Computed values

Task: estimate the HSE result for sodium triniobate (space group Pmmn, #59).
Answer: calculated energy band gap 4.14 eV

Q: What does r²SCAN give for MnNiSi (space group Pnma, #62)?
A: The modulus of rigidity is 89 GPa and the Young's modulus is 224 GPa.

Q: What does r2SCAN+rVV10 give for InGeTe₃ (space group P3̄1m, #162)?
A: The mean atomic volume is 32.1 Å³/atom.

Q: What does r²SCAN give for Ti₂SiN (space group P6₃/mmc, #194)?
A: The ρ is 4.68 g/cm³, the energy relative to competing phases is 59 meV per atom, the cohesive energy of the solid is 6.02 eV atom⁻¹ and the DOS at the Fermi level is 0.32 per eV per atom.

Q: What does HSE06 with spin-orbit coupling where it matters, averaged at 300 K, over all directions give for chalcopyrite ZnSnAs2 (space group I-42d)?
A: The average effective mass of holes with the HSE06 hybrid functional is 0.37 m₀.
Experimentally, ZnSnAs2 (I-42d) has a hole mass of 0.35 m_e.

Q: What does r²SCAN give for the (001) face of RhSnS (space group P2₁/c, #14)?
A: The specific surface energy is 0.93 J/m².

Q: What does PBE0 give for α-Ga2O3 (space group R-3c)?
A: The calculated minimum direct energy gap is 5.61 eV, the ρ is 6.47 g/cm³ and the energy relative to competing phases is 29 meV per atom.
In the lab, Ga2O3 (R-3c) shows a smallest direct gap of 5.3 eV (α (corundum)) and a density of 6.44 g/cm³ (alpha).

Q: What does r2SCAN, from the Fermi surface give for BaCu₆P₂ (space group P4/mmm, #123)?
A: The mean free-carrier plasma frequency ωpl is 4.46 eV.

Task: estimate the G0W0@r2SCAN result for Ta₃AlC (space group Cmcm, #63).
Answer: G0W0 electron lifetime at 2 eV 8.4 fs, inelastic mean free path (IMFP) of 2 eV electrons from G₀W₀ 3.1 nm, inelastic mean free path (IMFP) of 5 eV electrons from G₀W₀ 0.7 nm, G0W0 hole lifetime at 2 eV 9.3 fs and G0W0 hole inelastic mean free path at 2 eV 2.5 nm

Q: What does r2SCAN0 give for zinc aluminate spinel (space group Fd3̄m, #227)?
A: The static relative permittivity is 8.2.
In the lab, it shows a static permittivity of 8.5 (spinel, ceramic, microwave frequency).

Task: estimate the r²SCAN result for K₂Zn₃SiAs₄ (space group C222, #21).
Answer: mean atomic volume 23.4 Å³/atom

Q: What does r²SCAN give for chalcopyrite MgSnP₂?
A: The aa component of the lattice thermal conductivity tensor at room temperature (BTE with r2SCAN force constants) is 18.48 W/(m·K), the κ_lat,b (300 K, BTE, r2SCAN) is 18.48 W/(m·K), the c-axis lattice thermal conductivity at room temperature from the Boltzmann transport equation with r2SCAN is 21.48 W/(m·K), the thermal-conductivity-weighted median phonon mean free path at room temperature from r2SCAN BTE calculations is 255.6 nm, the directionally averaged lattice thermal conductivity κl at room temperature for a monoisotopic composition (Peierls–Boltzmann equation, r2SCAN) is 20.65 W/(m·K) and the 4-phonon to total scattering rate ratio for heat-carrying modes (phonon BTE, r2SCAN, 300 K) is 7.6 %.

Q: What does r2SCAN0 give for AlSiO₃ (space group P3̄1m, #162)?
A: The calculated minimum direct energy gap is 8.37 eV and the ρ is 3.24 g/cm³.

Q: What does r²SCAN give for the (010) face of Hf₂ZrC₂ (space group C2/m, #12)?
A: The specific surface energy is 2.73 J/m².

Task: estimate the r2SCAN+rVV10 result for In₄Sb₃As (space group I4̄2m, #121).
Answer: bulk modulus B 49 GPa

Task: estimate the r²SCAN result for the (213̄0) face of SrPd₄Ga₆ (space group P6̄m2, #187).
Answer: specific surface energy 1.03 J/m²